Crystal; Space group; Case; Functional; Remark; Result
MnAg3P2O8; P-1, No. 2; neutral P vacancy, 42-atom simulation cell; DFT (r2SCAN); doubtful; "net magnetic moment of the simulation cell (spin only) 7 Bohr magnetons; largest single-site spin moment (m_max) 3.235 Bohr magnetons"
IrRuYSi2; I-4m2, No. 119; neutral Y vacancy, 25-atom simulation cell; r²SCAN+D3(BJ); -; DOS within ~0.4 eV of EF 0.375 states/eV per atom
Au2NiSc3; P4/mmm, No. 123; substitutional Pt on the Au site, 1 of 8 replaced; DFT (r2SCAN); -; energy of substitution -0.93 eV
Mo8Nb2Hf (001) surface; C2/m, No. 12; 20.6 Å thick; OFR2; doubtful: it includes the strain energy of another functional's geometry; surface energy σ 3.20 J/m^2
MnFeHfSi2; I-4m2; -; DFT-PBEsol; -; lowest zone-centre optic mode frequency (negative when imaginary) 136.9 1/cm
TaSn2TiS8; -; two-dimensional crystal; HISS+SOC; doubtful; workfunction 5.81 eV
Mo3Ti2S10; Cm, No. 8; two-dimensional crystal, 2 layers thick; r²SCAN+D3(BJ); -; workfunction 6.21 eV
GaIn4As5; I-4, No. 82; neutral In vacancy, 40-atom host supercell, chemical potentials taken from the elemental phases; MS-B86bl; doubtful: it includes the strain energy of another functional's geometry; formation energy E_f 3.29 eV
Ga2ZrHf (001) surface; I-4m2, No. 119; 10.1 Å thick; r²SCAN+rVV10; -; surface energy σ 1.78 J/m^2
Cu3NiSc4 (110) surface; P4/mmm, No. 123; 6.7 Å thick; HISS; -; workfunction 3.47 eV
Zr5HfS2Se10; P1, No. 1; -; rev-vdW-DF2; -; ΔEf -1.42 eV atom⁻¹
Ta6CN2; P-3m1, No. 164; -; hybrid DFT (HSE06); -; DOS within ~0.4 eV of EF 0.334 states/eV per atom
Pt2ZnGa2; -; (100) film, about 14 Å thick (on the ordered crystal's own axes); HISS; -; theoretical band gap 0.00 eV
HfTa4Nb2C7; C2/m; -; DFT (LDA); -; DOS within ~0.4 eV of EF 0.314 states/eV per atom
Al8NiY2; P4/mmm, No. 123; neutral Al antisite on the Y site, 33-atom simulation cell; optB88-vdW; -; DOS within ~0.4 eV of EF 0.342 states/eV per atom
MgCa3C6; Pm, No. 6; -; GLLB-SC; -; reciprocal of the direction-averaged inverse hole effective mass 1.405 m₀